DFT results

| Compound | Space group | Theory | Ordinary index n_o at 589 nm (E ⊥ c) | Real part of the refractive index for E ∥ c at 589 nm |
|---|---|---|---|---|
| KF4 | P4/mbm, No. 127 | r²SCAN shifted to the HSE06 gap | 1.83 | 1.37 |